* BrLuMoO4 (P-1, triclinic): PET-OMAD-S (machine-learned potential) wavenumber of the lowest-lying optical phonon at the Brillouin zone centre (negative if imaginary) 48.58 cm-1